Computed values

r2SCAN run on α-Al2O3 (space group R-3c), Ga on Al's site next to Zn on Al's site, charge -1 finished: q_Bader(Al) for one atom 2.8 Å from the defect center = 2.52 e, avg. Bader charge (2 O sites, 3.0 Å from defect center) = -1.62 e, avg. Bader charge (2 O sites, 3.2 Å from defect center) = -1.59 e, avg. Bader charge (2 Al sites, 3.6 Å from defect center) = 2.52 e